DFT results

## AlLiBr₄, two-dimensional crystal, with the lattice vectors of LiAlCl₄
r2SCAN+rVV10 results
EA: 3.33 eV

## MoWSe₄, two-dimensional crystal, uniaxially strained by +2.25% along a shortest lattice vector
HSE06 hybrid DFT results
EA: 3.63 eV